## V at the Σ11 symmetric tilt grain boundary of bcc Mo with boundary plane (332) and tilt axis [1-10], Mo substitutional site, 2.5 Å off the boundary plane, 1 solute/0.93 nm²
r²SCAN results
remark: this method missed its lab check
impurity segregation energy with respect to the substitutional position in bulk Mo (negative = attractive): 0.21 eV